First-principles data

crystal & system & theory & remark & minimum removal energy over the sites sampled, any ligands coming from the surface [eV] \\
\hline
HCl-dosed β-Si$_{3}$N$_{4}$(0001) with 6.0 nm⁻² NH$_{2}$ and 6.0 nm⁻² NH, at HCl coverage 2.7 nm⁻² & removal of one surface atom as NH3(g), 1.50 nm² supercell & rev-vdW-DF2//r2SCAN+rVV10 & not checked against measurements; an upper bound & 1.08 \\
clean Mo(100) surface after uptake of 15.2 F atoms/nm² & removal of one surface atom as MoF6(g), 0.79 nm² supercell & rev-vdW-DF2//r2SCAN+rVV10 & not checked against measurements; an upper bound; r2SCAN+rVV10's magnetism here may be an artefact & 4.72 \\